DFT results

Task: estimate the r²SCAN result for Ba2Sr3CaO6 (C2/m, monoclinic).
Answer: highest Γ-point phonon frequency of the simulation cell 406.3 cm^-1